GFN1-xTB (tight binding) gives MoSSe (P-6m2) (-2.4% biaxial strain in the (0001) plane) (remark: doubtful: it relaxed to a cell whose proportions differ from the given one's by over 8%) a strain-induced change in total energy of 12.04 meV atom⁻¹ and a mean in-plane stress (negative in compression) of -4.413 GPa.

PET-OMat-S+D3(BJ) (machine-learned potential) predicts that Hf4SnGeSi2O16 (P-4m2) (+0.75% biaxial strain in the (001) plane) has a strain-induced change in total energy of 1.476 meV atom⁻¹ and a mean in-plane stress (negative in compression) of 2.636 GPa.

optB88-vdW gives a sheet of HfNI (+2% biaxial strain in its plane) a strain-induced change in total energy of 10.75 meV atom⁻¹ and an average in-plane stress σ$_{2D}$ (+ tensile, − compressive) of 4.257 N/m.

PET-OMAD-S (machine-learned potential) gives Cd$_2$SSe (P3m1) (+0.75% uniaxial strain along [0001]) a strain-induced change in total energy of 0.263 meV atom⁻¹ and a uniaxial stress (+ tensile, − compressive) of 0.447 GPa.

SevenNet-0 (machine-learned potential) predicts that CoRuNi$_2$Ge$_4$ (Pm) (+2.4% uniaxial strain along [010], other dimensions held) (remark: doubtful: it relaxed to a cell whose proportions differ from the given one's by over 8%) has a strain-induced change in total energy of 3.409 meV atom⁻¹ and a uniaxial stress (+ tensile, − compressive) of 3.160 GPa.

Stillinger-Weber (force field) gives Zn$_4$Te$_3$S (P-43m) (-0.8% biaxial strain in the (001) plane) a strain-induced change in total energy of 1.012 meV atom⁻¹ and a mean in-plane stress (negative in compression) of -0.792 GPa.

LDA gives trigonal Se (P3$_2$21) (-2.25% uniaxial strain along [11-20]) (remark: doubtful: it relaxed to a cell whose proportions differ from the given one's by over 8%) a strain-induced change in total energy of 1.539 meV atom⁻¹ and a uniaxial stress (+ tensile, − compressive) of -0.950 GPa.

PBEsol predicts that MgZnO2 (P3m1) (+0.5% biaxial strain in the (0001) plane) has a strain-induced change in total energy of 0.299 meV atom⁻¹ and a mean in-plane stress (negative in compression) of 0.989 GPa.

PET-OMat-S+D3(BJ) (machine-learned potential) predicts that GeSiO$_4$ (Cmmm) (+3% biaxial strain in the (001) plane, other dimensions held) has a strain-induced change in total energy of 21.83 meV atom⁻¹ and a mean in-plane stress (negative in compression) of 12.11 GPa.

PET-OMAD-S (machine-learned potential) gives Nb2AsP (Imm2) (-0.75% biaxial strain in the (001) plane) a strain-induced change in total energy of 1.673 meV atom⁻¹ and a mean in-plane stress (negative in compression) of -2.188 GPa.

PET-OMAD-S (machine-learned potential) gives Al$_3$GaO$_6$ (Cm) (+1.5% biaxial strain in the (010) plane) a strain-induced change in total energy of 5.592 meV atom⁻¹ and a mean in-plane stress (negative in compression) of 5.933 GPa.

PET-OMat-S (machine-learned potential) predicts that TaNbAsP (Imm2) (+1% uniaxial strain along [100]) has a strain-induced change in total energy of 0.997 meV atom⁻¹ and a uniaxial stress (+ tensile, − compressive) of 1.980 GPa.